formula & symmetry & case & method & result \\
\hline
SnGaMn & I4mm, #107 & +1% (001) biaxial strain & HSE06 & DOS near E$_{F}$ (about ±0.4 eV) 0.397 states/eV per atom; largest local magnetic moment (spin contribution) 4.469 μB; E$_{strained}$ − E$_{unstrained}$ 1.430 meV per atom; average in-plane normal stress (+ tensile, − compressive) 0.984 GPa \\
CuPbSeTe & Amm2 & - & r2SCAN+rVV10 & DOS near E$_{F}$ (about ±0.4 eV) 0.408 states/eV per atom; frequency of the highest optical mode at Γ in the computed cell 191.4 cm-1 \\
CaZn2Al2 & Fmmm & - & optB86b-vdW & DOS near E$_{F}$ (about ±0.4 eV) 0.354 states/eV per atom \\
WLuO$_{4}$ & P2/c, #13 & at 10 GPa & r2SCAN & DOS near E$_{F}$ (about ±0.4 eV) 0.403 states/eV per atom \\
Pd$_{4}$Ru$_{2}$Sc$_{3}$Zr$_{3}$ & I4/mmm, #139 & +1.6% (110) biaxial strain & r2SCAN & DOS near E$_{F}$ (about ±0.4 eV) 0.644 states/eV per atom; average in-plane normal stress (+ tensile, − compressive) 3.729 GPa \\
HfSnGe$_{2}$ & P3m1, #156 & - & revTPSS & DOS near E$_{F}$ (about ±0.4 eV) 0.262 states/eV per atom \\
alpha-Ta2C & P-3m1 & - & optB88-vdW & DOS near E$_{F}$ (about ±0.4 eV) 0.280 states/eV per atom \\
ZnPt$_{3}$CaSr & R3m, #160 & - & r2SCAN & DOS near E$_{F}$ (about ±0.4 eV) 0.333 states/eV per atom; frequency of the highest optical mode at Γ in the computed cell 218.4 cm-1; energy of mixing ΔE$_{mix}$ (reference states: Ca$_{2}$Pt$_{3}$Zn and Sr$_{2}$Pt$_{3}$Zn, both in space group R$\bar{3}$m) 8.260 meV per atom \\